AgAlO2 (space group P63/mmc) was studied in HSE06, where its theoretical energy band gap equals 2.84 eV. Experiment gives AgAlO2 (β, cristobalite type) a band gap of 2.83 eV.
RbSrCO3F (space group No. 187) was studied in HSE06, where its theoretical energy band gap equals 5.96 eV.
Within r2SCAN, CrNbB (space group No. 62) is found to have a theoretical energy band gap of 0.00 eV.
Within r2SCAN, Zr3N (space group No. 182) is found to have a theoretical energy band gap of 0.00 eV.